Computed values

Within HISS, the In_Zr defect in monoclinic zirconia (spin magnetic moments of 2 and 1 μB in charge states +1 and 0, respectively) (remark: the same atoms are lower as another defect; such values missed their lab check) is found to have an E_rel (q = +1, from the q = 0 geometry) of 1.31 eV, a Huang–Rhys factor S for relaxation in charge state +1 from the geometry of charge state 0 of 34, an energy of the effective phonon mode at charge +1, 1D configuration coordinate for the +1/0 transition of 34 meV, an E_rel (q = 0, from the q = +1 geometry) of 1.36 eV, a Huang–Rhys factor S for relaxation in charge state 0 from the geometry of charge state +1 of 34 and an energy of the effective phonon mode at charge 0, 1D configuration coordinate for the +1/0 transition of 36 meV.
Within HSE06 on r2SCAN+rVV10 geometries, polar orthorhombic (Pca21) Hf0.5Zr0.5O2 with La on 6.25% of the cation sites and compensating vacancies on 1.56% of the O sites (clamped to the polar phase's (111) plane at +1% biaxial strain, in its own lowest orientation, one quasi-random Hf15Zr15La2O63 cell) (remark: not checked against measurements) is found to have a film energy relative to the polar orthorhombic phase (Pca2_1) film of 0.0 meV per formula unit.
Within ωB97X-D3(BJ), an intermediate of the gas-phase ligand exchange Ir(acac)(CO)2 + SiH2I2 → IrI(CO)2 + SiH2IOC(CH3)(CHC(CH3)(O)) (singlet, with both the old and the new bonds; acac: acetylacetonate) is found to have a separation of the silicon and oxygen atoms between which the reaction forms a bond of 1.84 angstrom and a bond order (Mayer) of the Si–O bond formed on going from reactants to products of 0.61.
The reaction MoOCl4 → MoCl4* + O* on (0001)-oriented Ru with a (2×2) superstructure of hcp-bound O (one O per four surface Ru atoms) (slab cell with a surface area of 1.01 nm²) was studied in rev-vdW-DF2//r2SCAN+rVV10 (remark: r2SCAN+rVV10 missed its lab check on barriers; a higher saddle may lie on the way), where its activation barrier from the adsorbed state equals 0.78 eV and its apparent activation energy relative to the separated reactants equals -2.17 eV.
Within LC-ωPBE-D3(BJ)/SMD//B3LYP-D4, the aqueous cleavage of the Si-O bond of Si(OSi(OH)3)(OH)2-OSi(OH)3 (a cluster model of SiO2) by acid hydrolysis with H3O⁺ (3 additional explicit water molecules, 1 M etchant, associative mechanism) (remark: this method missed its lab check; the change with temperature is unreliable; probably too high, as the hydronium must stay beside the bond) is found to have a common logarithm of the transition-state theory (TST) rate per bond per second in 1 molar etchant at 80 °C of -1.5 and a common logarithm of the transition-state theory (TST) rate per bond per second in 1 molar etchant at 160 °C of -0.8.
w-GaN:Sc with Sc at 20.8% of cation sites (fully relaxed, single Ga38Sc10N48 SQS, single domain) was studied in HSE (remark: not checked against measurements), where its piezoelectric stress coefficient e33 equals 1.27 C/m², its piezoelectric stress coefficient e31 equals -0.47 C/m², its piezoelectric stress coefficient e15 equals -0.27 C/m² and its effective piezoelectric stress coefficient e31,f of a clamped film equals -0.97 C/m².
Interstitial C in α-Al2O3 (R-3c) (charge +3, spin 1/2, about C1 symmetry) was studied in r2SCAN on HSE06 geometries (remark: a lower, rearranged state exists), where its combined contribution of all aluminum atoms to the net spin magnetisation equals 0.02 electrons, its combined contribution of all carbon atoms to the net spin magnetisation equals 0.66 electrons and its combined contribution of all oxygen atoms to the net spin magnetisation equals 0.32 electrons.
RuO4 adsorbed on a full inhibitor layer of benzotriazole (bound by benzotriazole → C6H4N3* + ½ H2; 5.0 per nm²), less one molecule per cell, on clean TiN(100) (slab cell with a surface area of 1.78 nm²) was studied in transition-state theory on rev-vdW-DF2//r2SCAN+rVV10 (remark: not checked against measurements; it binds more strongly between the inhibitors; the adsorbed precursor is ionized, so this holds only at about one per cell; with estimated vibrations), where its Arrhenius parameter Ea of molecular desorption at 250 °C equals 0.41 eV, its log10 k_des (k_des in s⁻¹) for desorption of the intact molecule at 150 °C equals 10.5, its log10 k_des (k_des in s⁻¹) for desorption of the intact molecule at 250 °C equals 11.4 and its log10 k_des (k_des in s⁻¹) for desorption of the intact molecule at 350 °C equals 12.0.